Crystal & Case & Functional & Remark & Result \\
\hline
a Si dangling bond (backed by three C) near the interface of SiO2 on the polar faces of 4H-SiC & 0.8 Å into the 4H-SiC from interface 1, the Si face, (0001), of 4H-SiC against SiO2, total charge 0, reaction: Si• + NH3 → Si-NH2 + H & HSE06 & one path at one site in one model; an end point may not be fully relaxed; more than one step, with one saddle converged; not checked against measurements & reverse barrier 0.36 eV \\
Si(111), with one H on each top Si atom & etch step Cl(g) → Cl (on the site's own Si), with none of the surface's bonds parted (the first reaction of Cl• near the Si-Si back bond of (*Si)3SiCl), 1.15 nm² cell & r2SCAN+rVV10 & this method missed its lab check on barriers; a barrierless path may exist; another bond may react more easily; its electronic state is in doubt; semilocal DFT tends to lower or remove radicals' barriers; the etchant has already bound at the start; the saddle covers only part of the step; the saddle may be that of another motion & reverse barrier 0.17 eV \\
SiO₂(101) surface (α-cristobalite) bearing 4.9 OH/nm² as single silanols & reaction O-Ta(NMe2)4* + H → O-Ta(NMe2)3* + HNMe2 (ligand's removal by a hydrogen atom; following O-H* + Ta(NMe2)5 → O-Ta(NMe2)4* + HNMe2; the grafted Ta is bonded to one O of the surface), periodic surface cell, 1.63 nm² & RPBE//r2SCAN+rVV10 & not checked against measurements; other bonds change too & reverse activation energy from the adsorbed products 1.43 eV; overall kinetic barrier for reaction and desorption (largest cumulative climb between any state and a later one) 0.36 eV \\